Calculated properties

bare monoclinic HfO2(-111), reacted HI (split into I (on Hf) and H (on O)), coverage 0.76 per nm² / r2SCAN on r2SCAN+rVV10 geometries (remark: other products may be lower) / change in the vacuum energy level from the adsorbate-free to the adsorbate-covered surface: 0.27 eV
clean (10-10)-oriented GaN surface, intact adsorbed HBr, coverage 1.01 per nm² / r2SCAN on r2SCAN+rVV10 geometries (remark: at best metastable, as a reacted form is lower) / change in the vacuum energy level from the adsorbate-free to the adsorbate-covered surface: -0.59 eV